DFT results

c-Si, (V_Si + In_Si) complex, charge -1, spin 1, about D3d symmetry, nucleus: Si with 3 Si at 2.35 to 2.39 Å and 1 In at 2.83 Å, with the most spin, mean of 6 alike; r2SCAN on HSE06 geometries (remark: the isotropic part lacks core polarization); isotropic HFCC of ²⁹Si: -96.9 MHz; anisotropic HF interaction constant b for ²⁹Si (defined by A∥ = a + 2b): -10.6 MHz
4H-SiC, (V_C + P_C) complex, 4H polytype, charge 0, spin 1/2, on the hexagonal site of C and the quasi-cubic site of C, about Cs symmetry, nucleus: Si with 2 C at 1.95 Å, 1 P at 2.26 Å and 1 Si at 2.37 Å, 2.83 Å from the atom with the most spin; HSE06 (remark: this charge is never the stable one; the isotropic part lacks core polarization); isotropic HFCC of ²⁹Si: 7.69 MHz; anisotropic HF interaction constant b for ²⁹Si (defined by A∥ = a + 2b): -4.06 MHz
β-Si₃N₄, Tiᵢ, charge +2, spin 1, about S6 symmetry, nucleus: Si with 4 N at 1.72 to 1.75 Å, 4.54 Å from the atom with the most spin, mean of 6 alike; PBEsol on HSE06 geometries (remark: the isotropic part lacks core polarization); isotropic HFCC of ²⁹Si: -0.67 MHz; anisotropic HF interaction constant b for ²⁹Si (defined by A∥ = a + 2b): -0.12 MHz
α-quartz SiO2 (P3221), N on O's site next to interstitial F, charge +1, spin 1/2, about C1 symmetry, nucleus: Si with 3 O at 1.58 Å and 1 N at 1.84 Å, 1.84 Å from the atom with the most spin; r2SCAN on HSE06 geometries (remark: the isotropic part lacks core polarization); isotropic HFCC of ²⁹Si: 27.1 MHz; anisotropic HF interaction constant b for ²⁹Si (defined by A∥ = a + 2b): 0.41 MHz